{"compound": "ALD surface step Si2H6* + F* → SiH3SiH2* + HF* on Mo(321) with 10.8 nm⁻² of preadsorbed F", "system": "surface cell area 1.11 nm²", "method": "rev-vdW-DF2", "remark": "this method missed its lab check on clean surfaces' barriers; an adsorbate has partly split; an adsorbed state may be short-lived; it may split as it lands; the barrier may be far too high, as the path may not begin at the reactant's lowest pose", "E_act vs. separately adsorbed reactants [eV]": 2.36}
{"compound": "densified a-SiO2", "system": "reaction Si-O + HCl → Si-Cl + H-O of one molecule with one Si-O bond, for the bond with the lowest-energy transition state found", "method": "PBE0-D3(BJ) on r2SCAN+rVV10 geometries", "remark": "barely checked against measurements; the glass is a bond-switching model; probably about 0.2 eV too low, to judge by coupled cluster on molecules; a higher saddle may lie on the way", "activation energy relative to the molecule's lowest-energy state next to the bond [eV]": 0.62}